DFT results

PBEsol predicts that AgTaW2Mo4 (#123) has a bulk modulus of 258 GPa. mBEEF gives Ba4SeTe3 (#65) (cell parameters taken from Pb4SeTe3) a calculated band gap of 1.69 eV. r²SCAN predicts that KCaI2Br (#1) ((001) in-plane biaxial strain of +3%) has a static dielectric constant of 6.1. PBEsol+D3(BJ) predicts that LiBeP (#129) has a mean electron effective mass of 0.31 m_e. MACE-MPA-0 (machine-learned potential) gives FePd2Al3 (#164) (remark: not the ground state) a shear modulus (Hill average) of 59.61 GPa, a Young's modulus (Hill average) of 157.7 GPa, a highest zone-centre vibration of the computed cell of 285.0 cm⁻¹, an energy of mixing from FeAl and PdAl in the Pm-3m structure of 25.32 meV/atom, a Poisson's ratio (Hill average) of 0.322 and a longitudinal speed of sound in a polycrystal of 5.620 km/s. PBEsol predicts that TiPS (#129) has a calculated band gap of 0.00 eV. HSE06 predicts that Sr2Zn3O5 (#71) has a formation energy of -1.94 eV/atom. PBEsol gives Ta6NiPt3 (#38) ((100) in-plane biaxial strain of +0.75%) a lattice constant a of 4.621 Å, a lattice constant b of 4.686 Å, a lattice constant c of 15.13 Å, a density of 17.54 g/cm³, a mean distance to the nearest neighbour of 2.700 Å and a shortest distance from Pt to its first shell of neighbours of 2.648 Å. WC gives Li2PtIn (F-43m) a density of states within about 0.2 eV of the Fermi level of 0.357 states/eV per atom and a mean Fermi velocity of 8.702 10⁵ m/s. PBEsol predicts that CaLaAuCu (#216) has a formation energy of -0.43 eV/atom. r²SCAN gives NaLi3Be2S4 (Cm) (remark: doubtful) a mean electron effective mass of 0.87 m_e. MACE-MPA-0 (machine-learned potential) gives Ba2Mg2P2O (#139) a volume of 22.2 Å³/atom. HSE06 predicts that CaYPd4Zn2 (P-6m2) has a density of states within about 0.2 eV of the Fermi level of 0.356 states/eV per atom. SevenNet-l3i5 (machine-learned potential) predicts that InBiO4 (#65) ((001) in-plane biaxial strain of -0.75%) has an energy relative to the unstrained cell of 0.959 meV/atom and a mean in-plane stress, positive in tension of -1.479 GPa. rVV10 predicts that Zr2SiAsTe2 (P-4m2) has a volume of 24.1 Å³/atom. r2SCAN+D3(BJ) predicts that TiF (R-3m) (at 6 GPa) has a volume of 12.0 Å³/atom.